DFT results

| compound | symmetry | system | method | result |
|---|---|---|---|---|
| TaW2O8 | Amm2 | +1.6% uniaxial strain along [010] | PET-OMat-S (machine-learned potential) | energy relative to the unstrained structure 3.380 meV per atom; uniaxial normal stress (compression negative) 5.398 GPa |
| Cs2ClBr | P4/mmm, tetragonal | -3% biaxial strain in the (001) plane | DFT-r2SCAN | energy relative to the unstrained structure 8.979 meV per atom; average in-plane stress (tensile positive) -1.210 GPa |
| Sc2Se2Te | - | 2D sheet, -1.5% biaxial strain in its plane | PET-MAD-S 1.6 (machine-learned potential) | energy relative to the unstrained structure 3.957 meV per atom; avg. in-plane σ_2D (tension > 0) -1.636 N/m |
| MoSeTe | - | 2D sheet, +2.4% biaxial strain in its plane | DFT-PBE | energy relative to the unstrained structure 12.89 meV per atom; avg. in-plane σ_2D (tension > 0) 2.542 N/m |
| Zn2SeTe | R3m, rhombohedral | +1% uniaxial strain along [0001] | DFT-r2SCAN | energy relative to the unstrained structure 0.637 meV per atom; uniaxial normal stress (compression negative) 0.852 GPa |
| lithium niobite (LiNbO2) | - | +0.5% biaxial strain in the (0001) plane | MACE-MPA-0 (machine-learned potential) | energy relative to the unstrained structure 0.710 meV per atom; average in-plane stress (tensile positive) 2.268 GPa |
| Cd3ZnTe2Se2 | Amm2, orthorhombic | -3.6% uniaxial strain along [001], other dimensions held | PET-OMAD-S+D3(BJ) (machine-learned potential) | energy relative to the unstrained structure 7.590 meV per atom; uniaxial normal stress (compression negative) -2.381 GPa |
| MgZnO2 | P3m1, trigonal | -2.4% uniaxial strain along [11-20], other dimensions held | PET-OMAD-S (machine-learned potential) | energy relative to the unstrained structure 4.237 meV per atom; uniaxial normal stress (compression negative) -4.819 GPa |
| SnGe4Te5 | Cm, monoclinic | +1.2% biaxial strain in the (001) plane | DFT-PBE | energy relative to the unstrained structure 1.922 meV per atom; average in-plane stress (tensile positive) 0.902 GPa |
| SnGe | Imm2 | +1% biaxial strain in the (010) plane | GFN1-xTB (tight binding) | energy relative to the unstrained structure 1.333 meV per atom; average in-plane stress (tensile positive) 0.743 GPa |
| Zr2WSiO8 | R3m | +0.75% uniaxial strain along [0001] | DFT-PBEsol | energy relative to the unstrained structure 0.272 meV per atom; uniaxial normal stress (compression negative) 0.494 GPa |
| 4H-Ge | P63/mmc | +1.5% biaxial strain in the (10-10) plane | MACE-MPA-0 (machine-learned potential) | energy relative to the unstrained structure 5.069 meV per atom; average in-plane stress (tensile positive) 2.244 GPa |
| mercury telluride (HgTe) | P3_221, trigonal | +0.75% biaxial strain in the (0001) plane | PBE+D3 | energy relative to the unstrained structure 0.564 meV per atom; average in-plane stress (tensile positive) 0.478 GPa |
| HfTi2Mo3N6 | P3m1 | +1.6% biaxial strain in the (0001) plane, other dimensions held | PET-OMAD-S (machine-learned potential) | energy relative to the unstrained structure 9.592 meV per atom; average in-plane stress (tensile positive) 9.254 GPa |
| InAlN2 | P3m1 | -2% biaxial strain in the (0001) plane | PET-OMat-S (machine-learned potential) | energy relative to the unstrained structure 10.51 meV per atom; average in-plane stress (tensile positive) -6.498 GPa |
| AlBN2 | P3m1, trigonal | +1.2% uniaxial strain along [0001] | CHGNet 0.3.0 (machine-learned potential) | energy relative to the unstrained structure 1.477 meV per atom; uniaxial normal stress (compression negative) 4.951 GPa |